1. MgCd4Zn3Te8 in P3m1: PET-MAD-S 1.6 (machine-learned potential) (remark: without LO-TO splitting) top optical phonon 278 cm-1
2. Mn2Pd5Sb in I4/mmm: DFT (PBEsol) (remark: not the ground state; without LO-TO splitting) top optical phonon 251 cm-1
3. Ni2Si in Fm-3m, in the Pd2Si lattice: DFT-LDA (remark: without LO-TO splitting) top optical phonon 273 cm-1
4. Pt5Ni7 in C222: MEAM (force field) (remark: without LO-TO splitting) top optical phonon 257 cm-1
5. InIr7 in Fm-3m: DFT (PBEsol) (remark: without LO-TO splitting) top optical phonon 233 cm-1
6. NiPt5Fe4 in P4/mmm: EAM (force field) (remark: without LO-TO splitting) top optical phonon 238 cm-1
7. NiRhMo2 in P4/mmm: HSE06 hybrid DFT (remark: without LO-TO splitting) top optical phonon 232 cm-1
8. Hf3Pt2PdAl3 in P-62m: DFT (PBEsol) (remark: without LO-TO splitting) top optical phonon 321 cm-1
9. PtRh2Cd6 in P-3m1: SevenNet-0 (machine-learned potential) (remark: without LO-TO splitting) top optical phonon 143 cm-1
10. Ru2Mn2Ti2ZrHf in P-4m2: DFT (PBEsol) (remark: without LO-TO splitting) top optical phonon 288 cm-1
11. Bi2Ga2Au5Co in P3m1: MACE-MPA-0 (machine-learned potential) (remark: without LO-TO splitting) top optical phonon 163 cm-1
12. Cd3HgS3Se in Amm2: r2SCAN meta-GGA (remark: without LO-TO splitting) top optical phonon 282 cm-1